First-principles data

formula, symmetry, system, functional, remark, result
Ti2FePt(110) surface, P4/mmm, 10.1 Å film, r2SCAN, -, mean distance to the nearest neighbour 2.522 Å; distance between the film's outermost nuclei 8.477 Å; shortest distance between two atoms 2.357 Å
MgSn4Te5, C2/m, "neutral Te monovacancy (V_Te) (site 1 of 3), 30-atom cell, from the pure elements", r²SCAN+rVV10+SOC, doubtful: it includes the strain energy of another functional's geometry, defect formation energy 2.32 eV
MgBe5NiO8, Immm, -, r2SCAN, -, hole mass (harmonic mean over directions) 1.082 m_e
MoIr2Co, I4/mmm, "neutral antisite Co on the Mo sublattice (Co_Mo), 32-atom cell", r2SCAN, -, density of states within about 0.4 eV of the Fermi level 0.685 states/eV per atom; spin polarisation near the Fermi level -13.08 %; net spin moment of the cell 16.76 μB; largest spin moment on one atom 1.939 μB
Ga3AlN2P2, Amm2, "Hg substituting for Al, 1 in 4", MACE-MPA-0+D3(BJ) (machine-learned potential), -, substitution energy 3.12 eV
V8Rh, I4/mmm, "neutral Rh-on-V antisite (next to 8 V), 27-atom cell, Rh-rich", HSE06, doubtful: it includes the strain energy of another functional's geometry, defect formation energy -2.04 eV
InAlB4N6, P3m1, "Ge replacing B (Ge_B) (site 1 of 4), 25% Ge", PBEsol, doubtful: the cell isn't fully relaxed, net spin moment of the cell 0.520 μB; largest spin moment on one atom 0.144 μB
Mg2Ge3O8, C2/m, -, AK13, doubtful, hole mass (harmonic mean over directions) 3.241 m_e
LaFeCoB2(100) surface, I-4m2, 7.3 Å film, r2SCAN, -, work function 3.85 eV
InGa2NAs2, Imm2, -, PET-OMat-S (machine-learned potential), -, shear modulus (Hill average) 37.95 GPa; Young's modulus (Hill average) 97.11 GPa; Poisson's ratio (Hill average) 0.280; Vickers hardness (empirical estimate) 5.730 GPa
GaGe2Sb(110) surface, I-42d, 8.4 Å film, r²SCAN+SOC, doubtful: it includes the strain energy of another functional's geometry, surface energy 0.80 J/m²
SnTe2, P-3m1, "(0001) surface, 17.1 Å film", PBEsol, -, density of states within about 0.2 eV of the Fermi level 0.567 states/eV per atom
Zr2VFe3, P63/mmc, "(10-10) surface, 4.3 Å film", PBEsol, doubtful, surface energy 2.58 J/m²
YRuGa3, Pm-3m, -, HISS, -, density of states within about 0.4 eV of the Fermi level 0.309 states/eV per atom
CaRuO3, -, "(001) surface slab, about 8 Å thick", PBEsol, doubtful, net moment 0.21 μB per atom
V3NiPt, Cmcm, -, optB88-vdW, doubtful: it includes the strain energy of another functional's geometry, energy of formation -0.33 eV per atom